Calculated properties

Q: What does Ziman's formula (on r2SCAN's electron-phonon coupling, with PBEsol's spin-orbit correction) give for orthorhombic AlGe3Hf2 (Amm2)?
A: The temperature coefficient of the phonon-limited resistivity at 300 K (r2SCAN, with any spin-orbit correction) is 0.368 % per K.

Q: What does Ziman's formula (on r2SCAN's electron-phonon coupling, with PBEsol's spin-orbit correction) give for monoclinic C2Sc2Ta (C2/c)?
A: The temperature coefficient of the phonon-limited resistivity at 300 K (r2SCAN, with any spin-orbit correction) is 0.469 % per K.